First-principles data

r2SCAN predicts that Se2 Te1 Zn3 (Imm2) (+1.5% biaxial strain in the (001) plane) has a lowest optical-branch frequency at the BZ center (negative for an imaginary mode) of 62.74 cm-1, a relative permittivity ε_r (electronic contribution, averaged over directions) of 6.972 and an isotropically averaged refractive index n(λ → ∞) of 2.640.